Simulation summary

Crystal, Symmetry, Theory, Electron density of states mass [m_e], Effective density of conduction states at 300 K [per cm³], Distance to the next conduction band of its spin [eV], Hole mass [m_e], Hole density of states mass [m_e], Effective density of valence states at 300 K [per cm³]
ZnFeSiO₄·H₂O, "Cc, no. 9", r²SCAN+U, 0.43, 7e+18, 0.95, 21, 15, 1.4e+21
Ba5In2Al2IrO13Cl, P63/mmc, r²SCAN, 8.3, 6e+20, 0.00, 26, 10, 8.5e+20